Calculated properties

Q: What does HSE give for a neutral indium vacancy (VIn) (next to 4 N) in trigonal In₄N₂PAs (space group P3m1) (32-atom cell, from the pure elements) (remark: doubtful: it includes the strain energy of another functional's geometry)?
A: The E_f is 5.07 eV.

Task: estimate the PET-OMat-S (machine-learned potential) result for a neutral nitrogen vacancy (VN) (site 3 of 8) in monoclinic Ti₃Mo₄RuN₈ (space group Cm) (32-atom cell, from the pure elements).
Answer: E_f 1.88 eV

Task: estimate the HSE result for a neutral B interstitial in ScHf6N8 (space group Fm-3m) (60-atom cell, from the pure elements) (remark: doubtful: it includes the strain energy of another functional's geometry).
Answer: E_f 0.96 eV

Task: estimate the r²SCAN result for a neutral silicon vacancy (VSi) (site 1 of 5) in monoclinic Si₅C (space group P2/m) (24-atom cell, Si-rich).
Answer: E_f 1.52 eV

Task: estimate the HSE result for a neutral Pt interstitial in Y6PtIn2 (space group P-62m) (27-atom cell, from the pure elements) (remark: doubtful: it includes the strain energy of another functional's geometry).
Answer: E_f -1.83 eV

Task: estimate the GGA-PBEsol result for a neutral Si vacancy (site 5 of 6) in PtPd3Ni4Si8 (space group Pm) (32-atom cell, from the pure elements).
Answer: E_f 1.60 eV

Q: What does GGA-PBEsol give for a neutral Sn vacancy (12-fold site) in Y2Sn3Sb (space group I41/amd) (24-atom cell, from the pure elements)?
A: The E_f is 1.77 eV.

Task: estimate the optB86b-vdW result for a neutral zinc vacancy (VZn) (site 1 of 3) in tetragonal Ca₂Zn₄GeSi₃ (space group P4̄m2) (30-atom cell, from the pure elements) (remark: doubtful: it includes the strain energy of another functional's geometry).
Answer: E_f 1.00 eV

Q: What does HSE give for a neutral Ba vacancy (13-fold site) in Ba2SrMg (space group P4mm) (32-atom cell, from the pure elements) (remark: doubtful: it includes the strain energy of another functional's geometry)?
A: The E_f is 1.38 eV.

Q: What does PET-OMat-S (machine-learned potential) give for a neutral arsenic vacancy (VAs) (site 2 of 2) in trigonal Al₂AsSb (space group P3m1) (32-atom cell, from the pure elements)?
A: The E_f is 3.74 eV.

Q: What does HSE give for a neutral tantalum-on-titanium antisite defect (TaTi) (next to 6 Ta, 4 Ti and 4 W) in monoclinic Ti₅Ta₅W₂ (space group C2/m) (36-atom cell, from the pure elements) (remark: doubtful: it includes the strain energy of another functional's geometry)?
A: The E_f is -0.19 eV.

Q: What does PET-MAD-S 1.6 (machine-learned potential) give for a neutral N-on-C antisite (site 2 of 2) in Ta4WC2N3 (space group Cm) (30-atom cell, from the pure elements)?
A: The E_f is -1.48 eV.

Q: What does MACE-MPA-0 (machine-learned potential) give for a neutral Si vacancy (6-fold site) in Sc3Si5 (space group P31m) (24-atom cell, Sc-rich)?
A: The E_f is -0.39 eV.

Q: What does r2SCAN+SOC give for a neutral W-on-Ta antisite in TaNb2WSe8 (space group Pmm2) (48-atom cell, from the pure elements) (remark: doubtful: it includes the strain energy of another functional's geometry)?
A: The E_f is 0.84 eV.

Task: estimate the GGA-PBEsol result for a neutral rhodium vacancy (VRh) (next to 6 Ce and 3 Pb) in hexagonal CeRhPb (space group P6̄2m) (27-atom cell, from the pure elements).
Answer: E_f 1.64 eV

Q: What does GGA-PBEsol give for a neutral oxygen interstitial (Oᵢ) in tetragonal ZnGa₂SnN₄ (space group I4̄) (40-atom cell, from the pure elements)?
A: The E_f is 1.26 eV.

Q: What does AM05 give for a neutral native silver interstitial (Agᵢ) in triclinic silver orthoarsenate (space group P1̄) (32-atom cell, from the pure elements) (remark: doubtful: it includes the strain energy of another functional's geometry)?
A: The E_f is 1.21 eV.

Task: estimate the r2SCAN+rVV10 result for a neutral As-on-In antisite (site 5 of 7) in In7GaAs5Sb3 (space group R3m) (48-atom cell, from the pure elements) (remark: doubtful: it includes the strain energy of another functional's geometry).
Answer: E_f 2.10 eV

Q: What does r²SCAN give for a neutral platinum-on-iron antisite defect (PtFe) in cubic HfFe₄Pt (space group F4̄3m) (24-atom cell, from the pure elements)?
A: The E_f is -0.91 eV.

Q: What does SevenNet-l3i5 (machine-learned potential) give for a neutral phosphorus vacancy (VP) in tetragonal ZrCo₄P₂ (space group P4₂/mnm) (28-atom cell, from the pure elements)?
A: The E_f is 3.44 eV.

Q: What does r²SCAN give for a neutral carbon vacancy (Vac_C) (next to 2 Al, 1 Ti and 3 V) in triclinic TiAlV₂C₄ (space group P1̄) (32-atom cell, from the pure elements)?
A: The E_f is -0.32 eV.

Task: estimate the rev-vdW-DF2 result for a neutral indium-on-strontium antisite defect (InSr) (12-fold site) in trigonal Sr₉In₃O₂ (space group P3̄m1) (28-atom cell, from the pure elements).
Answer: E_f 0.69 eV

Task: estimate the r²SCAN result for a neutral hydrogen interstitial (Hᵢ) in triclinic Ba₃PdSn₃ (space group P1̄) (28-atom cell, from the pure elements) (remark: doubtful: this method may have relaxed the cell to another structure than the given one).
Answer: E_f -0.19 eV

Task: estimate the r²SCAN result for a neutral lithium interstitial (Liᵢ) in cubic NaSrAs (space group F4̄3m) (24-atom cell, from the pure elements).
Answer: E_f 1.00 eV

Q: What does GGA-PBEsol give for a neutral Ga vacancy (site 1 of 2) in InGaSb2 (space group C222) (36-atom cell, from the pure elements)?
A: The E_f is 0.64 eV.

Q: What does GGA-PBEsol give for a neutral hydrogen interstitial (Hᵢ) in hexagonal Sr₂PdGa₃ (space group P6̄m2) (24-atom cell, from the pure elements)?
A: The E_f is -0.28 eV.

Q: What does GGA-PBEsol give for a neutral H interstitial in MgCd2Se2Te (space group P3m1) (24-atom cell, from the pure elements)?
A: The E_f is 1.76 eV.

Q: What does r²SCAN give for a neutral hafnium vacancy (VHf) (site 4 of 4) in trigonal Hf₄Se₇Te (space group P3m1) (36-atom cell, from the pure elements) (remark: doubtful: it includes the strain energy of another functional's geometry)?
A: The E_f is 7.96 eV.

Task: estimate the HSE result for a neutral As vacancy in Y10Sn3As3 (space group P-62m) (32-atom cell, from the pure elements) (remark: doubtful: it includes the strain energy of another functional's geometry).
Answer: E_f 4.63 eV

Task: estimate the HSE result for a neutral oxygen interstitial (Oᵢ) in triclinic polonium sulfide (space group P1) (24-atom cell, S-rich) (remark: doubtful: it includes the strain energy of another functional's geometry).
Answer: E_f -0.30 eV

Q: What does LDA give for a neutral oxygen vacancy (VO) (next to 1 Rh) in trigonal Ba₃Rh₂BiO₉ (space group P3̄m1) (30-atom cell, from the pure elements) (remark: doubtful: it includes the strain energy of another functional's geometry)?
A: The E_f is 2.53 eV.

Q: What does r²SCAN give for a neutral native arsenic interstitial (Asᵢ) in rhombohedral Ga₂Al₂BAs₅ (space group R3m) (40-atom cell, from the pure elements) (remark: doubtful)?
A: The E_f is 1.32 eV.